Simulation summary

Crystal	Space group	Functional	Result
Ba3Te2	R-3m	r²SCAN+rVV10	average Bader volume of Ba 43.7 Å^3; average Bader volume of Te 56.6 Å^3
C<sub>5</sub>H<sub>7</sub>N<sub>3</sub>O<sub>2</sub>S	P2<sub>1</sub>/c, No. 14	r²SCAN+rVV10	average Bader volume of C 8.7 Å^3; average Bader volume of H 6.0 Å^3; average Bader volume of O 16.6 Å^3; average Bader volume of N 11.2 Å^3; average Bader volume of S 25.0 Å^3
MgSn(SO<sub>4</sub>)<sub>2</sub>	C2/m, No. 12	r2SCAN	average Bader volume of Mg 4.6 Å^3; average Bader volume of Sn 20.2 Å^3; average Bader volume of S 3.5 Å^3; average Bader volume of O 15.4 Å^3
Zr-Ni-Ga compound ZrNi<sub>2</sub>Ga<sub>2</sub>	P4/nmm, No. 129	r2SCAN	average Bader volume of Zr 14.8 Å^3; average Bader volume of Ni 14.8 Å^3; average Bader volume of Ga 14.6 Å^3
Rb6AlP3	P21/m	r²SCAN+rVV10	average Bader volume of Rb 28.3 Å^3; average Bader volume of Al 10.4 Å^3; average Bader volume of P 45.8 Å^3
La-Au-In compound La<sub>3</sub>Au<sub>4</sub>In<sub>2</sub>	C2/m, No. 12	r2SCAN	average Bader volume of La 22.7 Å^3; average Bader volume of Au 28.0 Å^3; average Bader volume of In 23.3 Å^3
copper gold fluoride Cu<sub>2</sub>AuF<sub>8</sub>	P-1, No. 2	r²SCAN+U+rVV10	average Bader volume of Cu 7.8 Å^3; average Bader volume of Au 16.2 Å^3; average Bader volume of F 13.5 Å^3
Y-Mg-Fe compound Y<sub>2</sub>MgFe<sub>2</sub>	P4/mbm, No. 127	r2SCAN	average Bader volume of Y 18.0 Å^3; average Bader volume of Mg 12.1 Å^3; average Bader volume of Fe 30.7 Å^3
cadmium telluride CdTe	P6<sub>3</sub>/m, No. 176	r²SCAN+rVV10	average Bader volume of Cd 24.9 Å^3; average Bader volume of Te 47.0 Å^3
chromium manganese phosphide CrMnP<sub>2</sub>	P2<sub>1</sub>/m, No. 11	r2SCAN	average Bader volume of Cr 9.9 Å^3; average Bader volume of Mn 10.1 Å^3; average Bader volume of P 18.7 Å^3
Ti-Nb-Pd compound Ti<sub>4</sub>Nb<sub>3</sub>Pd	Pmmm, No. 47	r2SCAN	average Bader volume of Ti 11.9 Å^3; average Bader volume of Nb 21.6 Å^3; average Bader volume of Pd 22.6 Å^3
YPd4AuAl2	I4/mmm	r2SCAN	average Bader volume of Y 13.6 Å^3; average Bader volume of Pd 20.2 Å^3; average Bader volume of Au 21.8 Å^3; average Bader volume of Al 6.1 Å^3